- t-phase ZrO2 (P42/nmc) with 3.12% Ba (cation-site basis) and 1.56% compensating O vacancies (O-site basis), εxx = εyy = +2% referred to the polar phase's (111) plane, this phase's own lowest-energy orientation, one SQS realization, Zr31BaO63: r2SCAN+rVV10 (remark: the tetragonal cell is distorted, and is tetragonal only on average) average dynamical charge of Ba, Born (transverse) 2.79 e, average dynamical charge of Zr, Born (transverse) 5.37 e, average dynamical charge of O, Born (transverse) -2.69 e